DFT results

With PBEsol, we obtain for Ni₃Fe intermetallic in R3̄m, no. 166 (-1% strain applied along the [112̄0] axis) a density of states within about 0.2 eV of the Fermi energy of 1.220 states/eV per atom, a mean carrier speed at the Fermi energy of 2.691 10⁵ m/s, a spin polarization P close to the Fermi level of -62.67 %, a largest atomic spin magnetic moment of 2.352 μ_B, an E_strain of 0.913 meV atom⁻¹ and a uniaxial stress σ (positive in tension) of -2.749 GPa. In experiments on unstrained Ni3Fe (Cu3Au type, Pm-3m), the ordered moment is 2.97 μB (for Fe, ordered, neutron diffraction).
Calculations on FeCuB₈ (iron copper boride) in C2/m, no. 12 with r²SCAN yield a density of states within about 0.2 eV of the Fermi energy of 0.190 states/eV per atom.
With PBE, we obtain for Co₃Ag₃Sn₂ intermetallic in Pmm2, no. 25 a density of states within about 0.2 eV of the Fermi energy of 1.038 states/eV per atom and a spin polarization P close to the Fermi level of -65.45 %.
With GFN1-xTB (tight binding), we obtain for Ge₃C in P3m1, no. 156 a density of states within about 0.2 eV of the Fermi energy of 0.104 states/eV per atom.
Calculations on YAu4In in F-43m with PW91 (remark: doubtful) yield a density of states within about 0.2 eV of the Fermi energy of 0.151 states/eV per atom.
Calculations on CoNiGeSi in Pmc2₁, no. 26 (+3% [100] uniaxial strain, lateral dimensions fixed) with LDA yield a density of states within about 0.2 eV of the Fermi energy of 0.360 states/eV per atom.
Calculations on ScTaPt2 in Amm2 with PBEsol yield a density of states within about 0.2 eV of the Fermi energy of 0.650 states/eV per atom and a mean carrier speed at the Fermi energy of 3.236 10⁵ m/s.
Calculations on HfC (hafnium carbide) in Fm3̄m, no. 225 (lattice parameters set to HfN values) with r²SCAN yield a density of states within about 0.2 eV of the Fermi energy of 0.120 states/eV per atom.
Calculations on SnPb₃ intermetallic in P4̄m2, no. 115 with PBE yield a density of states within about 0.2 eV of the Fermi energy of 0.260 states/eV per atom.
Calculations on RuIr intermetallic in C2/m, no. 12 with PBEsol yield a density of states within about 0.2 eV of the Fermi energy of 0.911 states/eV per atom, a mean carrier speed at the Fermi energy of 6.405 10⁵ m/s, a Drude plasma energy ħω_p averaged over directions of 9.689 eV and a bulk resistivity × MFP, directional mean of 4.064 10⁻¹⁶ Ω m².
With PBEsol, we obtain for BaO₂ (barium oxide) in I4₁/amd, no. 141 (remark: doubtful) a density of states within about 0.2 eV of the Fermi energy of 1.572 states/eV per atom.
Calculations on Fe₂SiP in Pmc2₁, no. 26 (AFM stacking of FM (001) layers) with r²SCAN yield a density of states within about 0.2 eV of the Fermi energy of 0.554 states/eV per atom and a largest atomic spin magnetic moment of 1.265 μ_B.
Calculations on VGe3 in Pm-3n (+1.5% uniaxial strain along [111]) with r²SCAN yield a density of states within about 0.2 eV of the Fermi energy of 0.469 states/eV per atom and a largest atomic spin magnetic moment of 1.794 μ_B.
With PBE, we obtain for Ca₂TaSnO₆ (calcium tantalum tin oxide) in P4/mmm, no. 123 (lattice parameters set to Sr₂TaSnO₆ values) (remark: doubtful) a density of states within about 0.2 eV of the Fermi energy of 0.123 states/eV per atom.
Calculations on BaPb intermetallic in Cmcm, no. 63 with TPSS yield a density of states within about 0.2 eV of the Fermi energy of 0.443 states/eV per atom.
With LDA, we obtain for fcc Ag a density of states within about 0.2 eV of the Fermi energy of 0.256 states/eV per atom and a mean carrier speed at the Fermi energy of 14.37 10⁵ m/s.